Computed values

r2SCAN gives a film with its surfaces parallel to the (10-10) planes of ScZn6Zr2 (about 13 Å thick ({11-20} on the underlying hexagonal axes), with In for the outermost Zn) a workfunction of 4.44 eV.
WC gives GaLaRh(100) surface (space group P4/nmm, #129) (4.3 Å film) a workfunction of 3.03 eV.
r2SCAN gives MoSi4Ti(001) surface (space group C2/m, #12) (7.1 Å film) a workfunction of 4.39 eV.
SCAN+rVV10 predicts that Mg3PtSi2Y3(10-10) surface (space group P-62m, #189) (6.2 Å film) has a workfunction of 3.10 eV.
MS-PBEl predicts that Mo2NbW(110) surface (space group F-43m, #216) (4.5 Å film) has a workfunction of 4.26 eV.
SOGGA predicts that AgAu2Ga2Sc(11-20) surface (space group P-3m1, #164) (6.7 Å film) has a workfunction of 4.55 eV.
LDA predicts that a film with its surfaces parallel to the (100) planes of Ga2Pt2Zn (about 14 Å thick (on the ordered crystal's own axes)) has a workfunction of 4.96 eV.
PBEsol gives Br6Cs2Ta(110) surface (space group Fm-3m, #225) (11.3 Å film) a workfunction of 3.82 eV.
BEEF-vdW predicts that an isolated sheet of Cl6HgIr (space group C2, #5) (1 layer) has a workfunction of 7.16 eV.
PBEsol predicts that AlCo2Mo(110) surface (space group Fm-3m, #225) (6.2 Å film) has a workfunction of 4.71 eV.
r2SCAN gives N2SbU2(100) surface (space group I4/mmm, #139) (7.6 Å film) (remark: doubtful) a workfunction of 3.38 eV.
r2SCAN predicts that the (110) surface of Zr4CrZn3 (space group P4/mmm) (6.9 Å film) (remark: doubtful) has a workfunction of 4.15 eV.